Computed values

amorphous Si3N4 surface terminated with 4.3 NH2 and 4.3 NH per nm², etch step (*N)Si(OH)3 + H2O(g) → *NH + Si(OH)4(g) (H2O breaking the last Si-N back bond; once the site has reacted with 2 H2O), initial coordination shell of the reacting Si: 3 O at 1.62, 1.64 and 1.64 Å plus 1 N at 1.75 Å, scissile bond 1.75 Å, supercell area 1.16 nm² by r2SCAN+rVV10 (remark: its edge-sharing tetrahedra may be unusually reactive; one patch of a glass that a learned potential made; one site of one small amorphous model; the surface is metastable, as it has a lower form) -> calculated gap of the thin slab with its surface states (after the step, with any gaseous product gone) 3.87 eV
otherwise Cl-covered Si(001)-2×1, reaction PCl3(g) → PCl2* + Cl* (dissociative adsorption) at the two atoms of one dimer (bare Si and bare Si), 2.36 nm² cell by HSE06-D3(BJ)//r2SCAN+rVV10 (remark: its k-points omit Γ, so the gap may be too wide) -> calculated gap of the thin slab with its surface states (before the step) 1.56 eV, highest occupied level of the slab (before the step, relative to vacuum) -6.31 eV, lowest unoccupied level of the slab (before the step, relative to vacuum) -4.75 eV, calculated gap of the thin slab with its surface states (at the transition state) 1.51 eV, calculated gap of the thin slab with its surface states (with the products adsorbed) 2.28 eV
α-cristobalite SiO2(101) with 4.9 single silanols per nm², etch step (*CH2)2(*O)SiF + HCl(g) → (*CH2)2SiClF + *OH (HCl breaking the Si-O back bond; CH2 in place of two of the site's O neighbours), 1.63 nm² cell by r2SCAN+rVV10 (remark: the saddle covers only a later part of the step; the saddle covers only part of the step) -> calculated gap of the thin slab with its surface states (at the transition state) 4.99 eV